First-principles data

Within PET-OMAD-S (machine-learned potential), CdAlSbSe [R3m] is found to have a G_VRH of 20.43 GPa, a modulus of elasticity (Hill average) of 53.92 GPa, an elastic tensor component C11 of 81.63 GPa, an elastic tensor component C12 of 35.41 GPa, an elastic tensor component C13 of 31.42 GPa and an elastic tensor component C33 of 88.96 GPa.
Within PET-OMAD-S (machine-learned potential), Ba2Pt2SnSbGe4 [Amm2, orthorhombic] is found to have a G_VRH of 33.41 GPa, a modulus of elasticity (Hill average) of 87.28 GPa, a maximum phonon frequency at Γ (simulation cell) of 219.8 cm⁻¹, a ΔH_mix relative to BaPtSnGe2 (I4mm) and BaPtSbGe2 (I4mm) of -3.591 meV per atom, a polycrystalline Poisson's ratio ν (Hill average) of 0.306 and an aggregate compressional wave velocity VP of 3.723 km/s.
MgLu3N [Pm-3m, cubic] was studied in HSE06, where its G_VRH equals 54.82 GPa, its modulus of elasticity (Hill average) equals 135.3 GPa, its elastic tensor component C11 equals 132.7 GPa, its elastic tensor component C12 equals 60.61 GPa, its elastic tensor component C44 equals 72.61 GPa and its polycrystalline Poisson's ratio ν (Hill average) equals 0.234.
ordered GaInTe2.5Se0.5 [Cm, monoclinic] was studied in PET-OMat-S+D3(BJ) (machine-learned potential), where its G_VRH equals 11.03 GPa, its modulus of elasticity (Hill average) equals 29.33 GPa and its polycrystalline Poisson's ratio ν (Hill average) equals 0.330.